{"compound": "(110) In₂Sn surface", "space_group": "C2/m", "system": "slab thickness = 8.4 Å", "method": "DFT-PBEsol", "density of states N(E) averaged over approximately E_F ± 0.2 eV [states/eV per atom]": 0.436}
{"compound": "Mg2NiAl3", "space_group": "P63/mmc", "system": "neutral Ni vacancy, 36-atom cell", "method": "PBEsol+DMFT", "largest screened d-shell local moment in the paramagnetic phase [μB]": 0.019, "largest instantaneous d-shell magnetic moment [μB]": 0.939}
{"compound": "Fe₃Pt₄Ni₂", "space_group": "C2/m", "method": "DFT-PBEsol", "magnetization M [Bohr magnetons per atom]": 1.24}
{"compound": "CdZn₃S₂Se₂", "space_group": "Amm2", "system": "arsenic on the sulfur site (next to 2 Cd and 2 Zn), dopant: As, 25%", "method": "DFT-PBEsol", "remark": "doubtful", "net spin magnetization integrated over the cell [μB]": 0.127, "maximum atom-resolved spin moment [μB]": 0.033}
{"compound": "InGa₃Se₃S", "space_group": "Pm", "system": "two-dimensional crystal, 2 layers thick", "method": "r2SCAN+D3(BJ)", "cleavage energy [J m-2]": 0.26}
{"compound": "LiMgWPd₉", "space_group": "I4/mmm", "method": "MACE-MPA-0 (machine-learned potential)", "Voigt–Reuss–Hill shear modulus [GPa]": 59.26, "Hill-averaged Young's modulus [GPa]": 154.8, "maximum zone-centre phonon frequency ω_max of the modelled cell [cm^-1]": 313.6, "mixing energy relative to Mg₂WPd₉ and Li₂WPd₉ in the P4/mmm structure [meV atom⁻¹]": 0.293, "Poisson's ratio from the Hill-averaged bulk and shear moduli": 0.306, "polycrystalline longitudinal elastic wave velocity v_l [km s⁻¹]": 4.481}
{"compound": "MgTaPd₆", "space_group": "P4/mmm", "system": "manganese on the magnesium site, site fraction 1/4", "method": "MACE-MPA-0 (machine-learned potential)", "ΔE_sub [eV]": 0.95}
{"compound": "CdSn2As2", "space_group": "R-3m", "system": "(11-20) surface, 8.1 Å film", "method": "DFT (r2SCAN)", "work function φ [eV]": 4.64}
{"compound": "awaruite (Ni₃Fe)", "system": "sodium on the nickel site, site fraction 1/24", "method": "DFT (r2SCAN)", "density of states N(E) averaged over approximately E_F ± 0.4 eV [states/eV per atom]": 0.575, "spin polarisation near the Fermi level [%]": -58.00, "net spin magnetization integrated over the cell [μB]": 41.01, "maximum atom-resolved spin moment [μB]": 3.216}
{"compound": "Bi₃SbS₂Se₄", "space_group": "Pm", "method": "HISS", "calculated electronic band gap [eV]": 0.87}
{"compound": "MgHg₂Te₃", "space_group": "Cc", "system": "bromine on the tellurium site (site 1 of 3), site fraction 1/18", "method": "PET-OMat-S (machine-learned potential)", "ΔE_sub [eV]": -0.78}
{"compound": "La₂Pd₄Al₃Si", "space_group": "P4̄m2", "system": "neutral aluminum antisite on the lanthanum site, supercell of 30 atoms", "method": "DFT (r2SCAN)", "density of states N(E) averaged over approximately E_F ± 0.4 eV [states/eV per atom]": 0.540}
{"compound": "(100) LaAgOSe surface", "space_group": "P4/nmm", "system": "slab thickness = 4.1 Å", "method": "HISS", "EA [eV]": 2.91}
{"compound": "Li₄CdP₂", "space_group": "R3̄m", "system": "neutral phosphorus antisite on the cadmium site, relative to the pure elements, supercell of 28 atoms", "method": "PBEsol+D3", "formation energy E_f [eV]": 0.13}
{"compound": "ZrTiSn", "space_group": "P31m", "system": "neutral titanium antisite on the zirconium site, supercell of 27 atoms", "method": "AM05", "density of states N(E) averaged over approximately E_F ± 0.4 eV [states/eV per atom]": 0.834}
{"compound": "Ruddlesden-Popper Sr₃Mn₂O₇", "method": "DFT (r2SCAN)", "remark": "not the ground state; doubtful", "calculated ε(lowest unoccupied) − ε(highest occupied) [eV]": 0.124}